DFT results

* intermetallic NiAl<sub>2</sub> (Fm-3m, cubic): DFT-r2SCAN magnetization M 0.0 Bohr magnetons per atom